Simulation summary

Formula & Space group & Functional & Result \\
\hline
SrNi$_{3}$In$_{2}$ & P6/mmm & DFT (r2SCAN) & resistivity times mean free path along worst axis 47.4 ×10⁻¹⁶ Ω m² \\
Cr3PdP4 & Pm & DFT (r2SCAN) & resistivity times mean free path along worst axis 26.8 ×10⁻¹⁶ Ω m²; spin polarisation of current -15 % \\
ZrCo3 & R-3m & DFT (r2SCAN) & resistivity times mean free path along worst axis 17.4 ×10⁻¹⁶ Ω m²; spin polarisation of current 43 % \\
Y$_{4}$ZnSe$_{2}$S & P2/m & DFT (r2SCAN) & resistivity times mean free path along worst axis 37.8 ×10⁻¹⁶ Ω m² \\
Pt$_{2}$InSn & P$\bar{6}$m2 & DFT (r2SCAN) & resistivity times mean free path along worst axis 18.2 ×10⁻¹⁶ Ω m² \\
LaPdSn$_{3}$ & Cmmm & DFT (r2SCAN) & resistivity times mean free path along worst axis 83.5 ×10⁻¹⁶ Ω m² \\
CaLaIrCu & Amm2 & DFT (r2SCAN) & resistivity times mean free path along worst axis 19.1 ×10⁻¹⁶ Ω m² \\
ZrZnAl$_{2}$ & P4/mmm & DFT (r2SCAN) & resistivity times mean free path along worst axis 15.7 ×10⁻¹⁶ Ω m² \\
Sr$_{3}$Pd$_{2}$Sn$_{3}$ & C2/m & DFT (r2SCAN) & resistivity times mean free path along worst axis 37.2 ×10⁻¹⁶ Ω m² \\
Ca$_{2}$Ag$_{4}$Zn$_{3}$In & P$\bar{4}$m2 & DFT (r2SCAN) & resistivity times mean free path along worst axis 30.3 ×10⁻¹⁶ Ω m² \\
Er$_{2}$CuGe$_{6}$ & Amm2 & DFT (r2SCAN) & resistivity times mean free path along worst axis 36.0 ×10⁻¹⁶ Ω m² \\
InSnSb & Cm & r2SCAN+rVV10 & resistivity times mean free path along worst axis 24.1 ×10⁻¹⁶ Ω m² \\
BaAgAl$_{2}$Sn & I4mm & DFT (r2SCAN) & resistivity times mean free path along worst axis 126 ×10⁻¹⁶ Ω m² \\
ScMn$_{10}$Si$_{2}$ & Cmcm & DFT (r2SCAN) & resistivity times mean free path along worst axis 52.7 ×10⁻¹⁶ Ω m²; spin polarisation of current 8 % \\
Sc$_{5}$InAl$_{4}$ & P4/mmm & DFT (r2SCAN) & resistivity times mean free path along worst axis 39.0 ×10⁻¹⁶ Ω m² \\
MnPdP & P$\bar{6}$2m & DFT (r2SCAN) & resistivity times mean free path along worst axis 41.7 ×10⁻¹⁶ Ω m² \\
Y$_{4}$Nb$_{2}$In$_{3}$C$_{3}$ & C2/c & DFT (r2SCAN) & resistivity times mean free path along worst axis 88.9 ×10⁻¹⁶ Ω m² \\
LaZrCo10 & Pmmm & DFT (r2SCAN) & resistivity times mean free path along worst axis 24.4 ×10⁻¹⁶ Ω m²; spin polarisation of current 62 % \\
Ni3Bi2 & P-3m1 & r2SCAN+rVV10 & resistivity times mean free path along worst axis 15.1 ×10⁻¹⁶ Ω m² \\
Cu$_{2}$AlSe$_{2}$S & Cc & DFT (r2SCAN) & resistivity times mean free path along worst axis 35.7 ×10⁻¹⁶ Ω m² \\
Ba$_{2}$IrPt$_{3}$Ge$_{4}$ & P$\bar{4}$m2 & DFT (r2SCAN) & resistivity times mean free path along worst axis 102 ×10⁻¹⁶ Ω m² \\
orthorhombic FeB$_{4}$ & - & DFT (r2SCAN) & resistivity times mean free path along worst axis 27.2 ×10⁻¹⁶ Ω m²; spin polarisation of current 0.0 % \\
Ni$_{5}$IrGa$_{6}$ & C2/m & DFT (r2SCAN) & resistivity times mean free path along worst axis 13.8 ×10⁻¹⁶ Ω m² \\
Ta$_{2}$MoB$_{6}$ & P6/mmm & DFT (r2SCAN) & resistivity times mean free path along worst axis 9.82 ×10⁻¹⁶ Ω m² \\
Sr$_{2}$RhPtAl$_{4}$ & Amm2 & DFT (r2SCAN) & resistivity times mean free path along worst axis 26.4 ×10⁻¹⁶ Ω m² \\
SrCaMg$_{2}$Sn$_{2}$ & P$\bar{3}$m1 & DFT (r2SCAN) & resistivity times mean free path along worst axis 74.6 ×10⁻¹⁶ Ω m² \\
NbFeB$_{3}$ & Cmcm & DFT (r2SCAN) & resistivity times mean free path along worst axis 23.0 ×10⁻¹⁶ Ω m² \\
ScMg2Bi & P4/mmm & DFT (r2SCAN) & resistivity times mean free path along worst axis 12.2 ×10⁻¹⁶ Ω m² \\
Y$_{2}$ScZr & Amm2 & DFT (r2SCAN) & resistivity times mean free path along worst axis 58.6 ×10⁻¹⁶ Ω m² \\
BaCu$_{2}$Sn$_{2}$ & C2/m & DFT (r2SCAN) & resistivity times mean free path along worst axis 26.0 ×10⁻¹⁶ Ω m² \\
SrIr$_{5}$Zn$_{7}$ & Imm2 & DFT (r2SCAN) & resistivity times mean free path along worst axis 39.4 ×10⁻¹⁶ Ω m² \\
Sr$_{2}$Pd$_{4}$Bi$_{3}$As & P$\bar{4}$m2 & DFT (r2SCAN) & resistivity times mean free path along worst axis 76.5 ×10⁻¹⁶ Ω m² \\